DFT results

AlCo3 (space group Pm-3m) (spins 120° order) was studied in DFT-PBEsol, where its mean distance to the nearest neighbour equals 2.494 Å.